crystal	space group	case	functional	remark	result	expt.
α-iron disilicide	-	-	DFT-LDA	without LO-TO splitting	highest phonon wavenumber at q = 0 (without LO–TO splitting) 557 cm⁻¹	-
tetragonal ordered Mg0.5Hg0.5Se	I-42d	uniaxially strained by +2% along [001], zero transverse strain	r²SCAN	without LO-TO splitting	highest phonon wavenumber at q = 0 (without LO–TO splitting) 281 cm⁻¹	-
tetragonal indium monophosphide (InP)	P42/mnm	-	r²SCAN	-	θD from elastic constants 256.2 K	InP (F-43m): Debye temperature 321 K
orthorhombic Ta2PdSi2	Immm	-	HSE	-	incompressibility 226 GPa	-
monoclinic LiO8	Cm	-	BEEF-vdW	-	cell volume per atom 11.5 Å³/atom	-
trigonal Sn3Ge8Si	P3m1	sheared by +6.75% between the [11-20] and [0001] axes	r²SCAN	-	lowest optical phonon frequency at Γ (imaginary shown as negative) 34.05 cm⁻¹	-
NaInTe2	I-42d	-	GGA-PBEsol	-	harmonic mean of the directional hole effective masses 0.394 m₀; shear modulus (VRH average) 5.06 GPa; modulus of elasticity (Hill average) 13.98 GPa; second-order elastic constant C11 35.36 GPa; second-order elastic constant C12 19.66 GPa	-
monoclinic TaTiMo2	C2/m	-	r2SCAN+D3(BJ)-ATM+SOC	-	density of electronic states g(E) within roughly 0.2 eV on either side of the Fermi level 1.034 states/eV per atom; Fermi-surface average of vF 4.630 10⁵ m/s	-